rev-vdW-DF2 gives trigonal FeTe2 (space group P-3m1) (remark: not the ground state) a DOS within ~0.2 eV of E_F of 1.156 states/eV per atom, an avg. Fermi velocity v_F of 2.597 10⁵ m/s, a spin polarization P close to the Fermi level of -62.68 % and a maximum site-projected spin moment of 1.073 μB. LDA gives rock salt ZrN a DOS within ~0.2 eV of E_F of 0.316 states/eV per atom and an avg. Fermi velocity v_F of 10.69 10⁵ m/s. PBEsol predicts that tetragonal MnFePdNi5 (space group P4/mmm) (-2.25% biaxial strain in the (001) plane, other dimensions held) has a DOS within ~0.2 eV of E_F of 0.798 states/eV per atom, a spin polarization P close to the Fermi level of -27.92 %, a maximum site-projected spin moment of 3.122 μB, a total energy per atom referenced to zero strain of 17.34 meV/atom and an avg. in-plane stress (+ = tension) of -11.42 GPa. PBE gives AlIn (space group P4/mmm) (+1.5% uniaxial strain along [001]) a DOS within ~0.2 eV of E_F of 0.447 states/eV per atom, an avg. Fermi velocity v_F of 13.99 10⁵ m/s, a total energy per atom referenced to zero strain of 1.507 meV/atom and an applied uniaxial stress (σ > 0 for tension) of 0.744 GPa.